Simulation summary

| crystal | system | method | remark | average bond angle at the anions bridging octahedra [°] | maximum absolute deviation of the lattice angles α, β, γ from 90° [°] |
|---|---|---|---|---|---|
| 8-formula-unit SrTiO3 perovskite supercell with 6 Ca substituted for Sr and 6 Zr for Ti | one SQS realization, zero-stress geometry, s.g. P1, a ≤ b ≤ c in pseudocubic notation | GGA-PBEsol | not checked against measurements; the perovskite cell's tilts and polarity may come from its cation order | 149.1 | 1.4 |
| 8-formula-unit CaTiO3 perovskite supercell with 4 Nd substituted for Ca and 4 Al for Ti | one SQS realization, zero-stress geometry, s.g. P1, a ≤ b ≤ c in pseudocubic notation | r2SCAN+rVV10 | not checked against measurements; the perovskite cell's tilts and polarity may come from its cation order | 159.5 | 0.1 |